r2SCAN+rVV10 predicts that a freestanding Hf$_{0.5}$Zr$_{0.5}$O$_2$ membrane with (110) faces and 8 cation layers, derived from the polar oIII polymorph (Pca2_1) (polar axis: c, ordering: alternate Hf and Zr planes, adsorbate loading per face: 2 H$_2$O per 37 Å²) (remark: not checked against measurements; sensitive to the arrangement of H) has a mean d(cation–OH) for OH bonded to 3 cations on the face with higher E$_{vac}$ of 2.27 Å and an average Bader charge of OH bonded to 3 cations on the surface with the higher vacuum level of -0.70 e.
r2SCAN+rVV10 predicts that a freestanding ZrO$_2$ membrane with (011) faces and 8 cation layers, derived from the polar oIII polymorph (Pca2_1) (P along c, adsorption of 2 OH⁻ on the P+ surface and 2 H⁺ on the P− surface per 38 Å²) (remark: not checked against measurements) has a mean bond length ⟨d⟩ between OH and its 3 cation neighbours on the face with negative bound charge of 2.38 Å and a mean net charge from Bader analysis of OH with 3 cation neighbours on the polarisation's negative face of -0.75 e.